Simulation summary

Calculations on the (110) surface of ZrOS (P213) with r²SCAN yield a surface formation energy of 0.95 J/m^2.

With r²SCAN, we obtain for a (001)-oriented Ag2MgGeS4 surface (I-4) a surface formation energy of 0.56 J/m^2.

With r²SCAN, we obtain for a (001)-oriented Cs2CaCl4 surface (Pnma) (remark: perhaps lowered by a distortion) a surface formation energy of 0.12 J/m^2.

With r2SCAN+rVV10, we obtain for a (041)-oriented AcI3 surface (Cmcm) a surface formation energy of 0.17 J/m^2.

With r²SCAN, we obtain for a (101)-oriented PrNiGe3 surface (Cmmm) (ISPIN = 1) a surface formation energy of 1.21 J/m^2.

With r²SCAN, we obtain for a (10-11)-oriented Na2BiNbO6 surface (R3) (remark: perhaps lowered by a distortion) a surface formation energy of 0.82 J/m^2.

Calculations on a (210)-oriented SiCl2 surface (Cmcm) with r2SCAN+rVV10 yield a surface formation energy of 0.06 J/m^2.

With r²SCAN, we obtain for a (111)-oriented Li4BaSrCaSi2N6 surface (C2) a surface formation energy of 0.84 J/m^2.